Computed values

r2SCAN predicts that La2SnSi2 in P4/mbm, #127 has a bare Drude plasma energy of 3.16 eV, a minimum principal-axis bare plasma energy ħω_p,min of 3.08 eV, a lowest bulk plasmon energy of 13.46 eV, an αs (opaque sample) of 42 %, a daylight transmittance of a 10 nm film of 22 % and a hyperbolic spectral bandwidth Δ(ħω) of 0.00 eV.